First-principles data

r²SCAN gives a Zn atom (with a share of the trapped electrons; neighbours O at 1.94 and 1.97 Å; nearest metal Zn at 2.37 Å; 2.89 Å from the defect) at interstitial H (charge -1; as a hydroxyl; nearest metals Ga at 2.4 Å, Zn at 2.4 Å, Zn at 2.5 Å, Zn at 2.6 Å and Zn at 2.7 Å) in amorphous gallium zinc oxide with an atomic Ga:Zn ratio of 1:2 (remark: a learned potential made the glass; metals trap two of the electrons, and in HSE06 such forms are almost never as stable as charge +1) a ns(defect) − ns(no defect) within the same atom's sphere of 0.21.

r²SCAN predicts that an In atom (with a share of the trapped electrons; neighbours O at 2.10, 2.13, 2.17 and 2.20 Å; nearest metal Ga at 3.12 Å; 1.85 Å from the defect) at an O vacancy (charge 0; the missing O was bonded to 4 In; nearest metals In at 1.8 Å, In at 2.0 Å, In at 2.4 Å, In at 2.6 Å and In at 3.3 Å) in amorphous indium gallium oxide with an atomic In:Ga ratio of 3:1 (remark: a learned potential made the glass; it may ionize in a larger cell) has a ns(defect) − ns(no defect) within the same atom's sphere of 0.08.

r²SCAN predicts that a Ga atom (with a share of the trapped electrons; neighbours O at 1.90, 1.94 and 1.95 Å; nearest metal Zn at 2.49 Å; 1.61 Å from the defect) at an O vacancy with one H 3.6 Å away (charge -1; as H on metal; the missing O was bonded to 3 In and 1 Ga; the metals nearest to the vacant site are Zn at 1.5 Å, Ga at 1.6 Å, In at 2.5 Å, Zn at 2.8 Å and Zn at 3.5 Å) in amorphous In-Ga-Zn-O (In:Ga:Zn = 3:1:2) (remark: a learned potential made the glass; it may ionize in a larger cell; metals trap two of the electrons, and in HSE06 such forms are almost never as stable as charge +1) has a ns(defect) − ns(no defect) within the same atom's sphere of 0.12.

r²SCAN predicts that an In atom (with a share of the trapped electrons; neighbours O at 2.15, 2.18, 2.33 and 2.50 Å; H at 2.40 Å; nearest metal Zn at 2.94 Å; 1.75 Å from the defect) at an O vacancy holding one H (charge -1; as H on metal; the missing O was bonded to 1 In and 3 Zn; nearest metals In at 1.7 Å, Zn at 1.9 Å, Zn at 2.0 Å, Zn at 2.2 Å and Zn at 3.1 Å) in amorphous In-Zn oxide (In:Zn = 1:3) (remark: a learned potential made the glass; it may ionize in a larger cell; metals trap two of the electrons, and in HSE06 such forms are almost never as stable as charge +1) has a ns(defect) − ns(no defect) within the same atom's sphere of 0.12.

r²SCAN predicts that a Zn atom (with a share of the trapped electrons; neighbours O at 1.96 and 2.08 Å; nearest metal Zn at 2.31 Å; 3.88 Å from the defect) at interstitial H (charge -1; as a hydroxyl; nearest metals Ga at 2.5 Å, Zn at 2.5 Å, Zn at 2.5 Å, Zn at 2.6 Å and Ga at 2.7 Å) in amorphous gallium zinc oxide with an atomic Ga:Zn ratio of 2:1 (remark: a learned potential made the glass; metals trap two of the electrons; includes a lasting rearrangement of the glass) has a ns(defect) − ns(no defect) within the same atom's sphere of 0.17.

r²SCAN gives a Ga atom (with a share of the trapped electrons; neighbours O at 1.85, 1.86 and 1.89 Å; nearest metal In at 2.53 Å; 3.61 Å from the defect) at interstitial H (charge -1; as a hydroxyl; nearest metals Ga at 2.5 Å, Ga at 2.7 Å, In at 2.7 Å, In at 2.7 Å and Zn at 2.8 Å) in amorphous In-Ga-Zn-O (In:Ga:Zn = 1:4:1) (remark: a learned potential made the glass; metals trap two of the electrons, and in HSE06 such forms are almost never as stable as charge +1; includes a lasting rearrangement of the glass) a ns(defect) − ns(no defect) within the same atom's sphere of 0.07.

r²SCAN gives a Zn atom (with a share of the trapped electrons; neighbours O at 1.89, 2.05 and 2.07 Å; nearest metal In at 2.46 Å; 3.06 Å from the defect) at an O vacancy holding one H (charge -1; as H on metal; the missing O was bonded to 3 Zn; nearest metals Zn at 1.7 Å, Zn at 1.7 Å, Zn at 2.8 Å, Zn at 3.1 Å and In at 3.1 Å) in amorphous indium zinc oxide with an atomic In:Zn ratio of 1:2 (remark: a learned potential made the glass; it may ionize in a larger cell; metals trap two of the electrons, and in HSE06 such forms are almost never as stable as charge +1; includes a lasting rearrangement of the glass) a ns(defect) − ns(no defect) within the same atom's sphere of 0.10.

r²SCAN predicts that a Ga atom (with a share of the trapped electrons; neighbours O at 1.92, 1.97 and 2.11 Å; nearest metal Ga at 2.85 Å; 3.16 Å from the defect) at interstitial H (charge -1; as a hydroxyl; nearest metals Ga at 2.5 Å, Ga at 2.5 Å, Ga at 2.7 Å, Ga at 3.2 Å and Ga at 3.2 Å) in am-Ga2O3 (remark: a learned potential made the glass; metals trap two of the electrons) has a ns(defect) − ns(no defect) within the same atom's sphere of 0.27.

r²SCAN predicts that a Ga atom (with a share of the trapped electrons; neighbours O at 1.89, 1.89 and 1.93 Å; H at 2.02 Å; nearest metal In at 2.70 Å; 1.59 Å from the defect) at an O vacancy holding one H (charge -1; as H on metal; the missing O was bonded to 1 In and 2 Ga; nearest metals Ga at 1.6 Å, Ga at 2.0 Å, In at 2.2 Å, Ga at 3.3 Å and Ga at 3.3 Å) in amorphous indium gallium oxide with an atomic In:Ga ratio of 1:5 (remark: a learned potential made the glass; metals trap two of the electrons, and in HSE06 such forms are almost never as stable as charge +1) has a ns(defect) − ns(no defect) within the same atom's sphere of 0.11.